First-principles data

Ag2SnTe2Se (Cmc21) (gap: G0W0, wavelength: 248, thickness: 500) was studied in r²SCAN with independent particles and G0W0's gap, at long wavelengths, where its n(0) (IPA) equals 3.49 and its independent-particle birefringence Δn in the long-wavelength limit equals 0.223.

Within r²SCAN with independent particles and HSE06's gap, at long wavelengths, CuAlTe2 (I-42d) (gap: HSE06, wavelength: 1550, thickness: 500) is found to have a n(0) (IPA) of 2.82 and an independent-particle birefringence Δn in the long-wavelength limit of 0.012. Experimentally, it has a refractive index of 3.3 (chalcopyrite).

Within r²SCAN with independent particles and HSE06's gap, at long wavelengths, BaMnBiF (P4/nmm) (gap: HSE06, wavelength: 193, thickness: 500) is found to have a n(0) (IPA) of 2.85 and an independent-particle birefringence Δn in the long-wavelength limit of 0.264.

Within r²SCAN with independent particles and HSEsol's gap, at long wavelengths, half-Heusler ZrPtSn (gap: own, wavelength: 2000, thickness: 500) is found to have a n(0) (IPA) of 3.822 and an independent-particle birefringence Δn in the long-wavelength limit of 0.000.

Within r²SCAN with independent particles and r²SCANh's gap, at long wavelengths, 6H-Ba4Ta2O9 (P63/m) (gap: own, wavelength: 589, thickness: 500) is found to have a n(0) (IPA) of 1.92 and an independent-particle birefringence Δn in the long-wavelength limit of 0.064.

Within r²SCAN with independent particles and G0W0's gap, at long wavelengths, strontium magnesium tungstate (Sr2MgWO6) (I4/m) (gap: G0W0, wavelength: 365, thickness: 500) is found to have a n(0) (IPA) of 2.00 and an independent-particle birefringence Δn in the long-wavelength limit of 0.007.

Within r²SCAN with independent particles and r²SCANh's gap, at long wavelengths, ZnMoN2 (P63mc) (gap: own, wavelength: 589, thickness: 500) is found to have a n(0) (IPA) of 3.423 and an independent-particle birefringence Δn in the long-wavelength limit of 0.390.

Within r²SCAN+rVV10 with independent particles and r²SCAN+rVV10's gap, at long wavelengths, diindium pentatelluride (In2Te5) (C2/m) (gap: own, wavelength: 589, thickness: 500) is found to have a n(0) (IPA) of 3.736 and an independent-particle birefringence Δn in the long-wavelength limit of 0.954.

Cu2BeGeS4 (I-42m) (gap: HSE06, wavelength: 589, thickness: 500) was studied in r²SCAN with independent particles and HSE06's gap, at long wavelengths, where its n(0) (IPA) equals 2.609 and its independent-particle birefringence Δn in the long-wavelength limit equals 0.134.

lanthanum stannate pyrochlore (gap: HSE06, wavelength: 589, thickness: 500) was studied in r²SCAN with independent particles and HSE06's gap, at long wavelengths, where its n(0) (IPA) equals 1.98 and its independent-particle birefringence Δn in the long-wavelength limit equals 0.000.

Within r²SCAN with independent particles and HSE06's gap, at long wavelengths, monoclinic AlNbO4 (C2/m) (gap: HSE06, wavelength: 589, thickness: 500) is found to have a n(0) (IPA) of 1.969 and an independent-particle birefringence Δn in the long-wavelength limit of 0.076.

Ge2TeSe2 (Cc) (gap: HSE06, wavelength: 589, thickness: 500) was studied in r²SCAN+rVV10 with independent particles and HSE06's gap, at long wavelengths, where its n(0) (IPA) equals 2.713 and its independent-particle birefringence Δn in the long-wavelength limit equals 0.418.

CoSeCl (C2/m) (gap: G0W0, wavelength: 193, thickness: 500) was studied in r²SCAN+rVV10 with independent particles and G0W0's gap, at long wavelengths, where its n(0) (IPA) equals 3.14 and its independent-particle birefringence Δn in the long-wavelength limit equals 0.595.

Within r²SCAN with independent particles and HSE06's gap, at long wavelengths, ZrNb3O6 (R-3) (gap: HSE06, wavelength: 589, thickness: 500) is found to have a n(0) (IPA) of 2.674 and an independent-particle birefringence Δn in the long-wavelength limit of 0.036.

Within r²SCAN with independent particles and HSE06's gap, at long wavelengths, GaSiO3 (P1) (gap: HSE06, wavelength: 248, thickness: 500) is found to have a n(0) (IPA) of 1.73 and an independent-particle birefringence Δn in the long-wavelength limit of 0.090.

CuPt-ordered InGaP2 (R3m) (gap: HSE06, wavelength: 589, thickness: 500) was studied in r²SCAN with independent particles and HSE06's gap, at long wavelengths, where its n(0) (IPA) equals 3.016 and its independent-particle birefringence Δn in the long-wavelength limit equals 0.015.